Simulation summary

crystal, theory, theoretical bandgap energy [eV], experiment
B3 beryllium sulfide, GAM, 3.76, band gap = 5.5 eV